- monoclinic HfO2 (P2_1/c, monoclinic): LDA (remark: doubtful: it includes the strain energy of another functional's geometry) energy relative to the Pca21 phase -16.87 meV atom⁻¹